HSE06@PBE run on Si₃C₅ [Cm], sheet, 2-layer-thick film finished: calculated lowest direct bandgap = 1.565 eV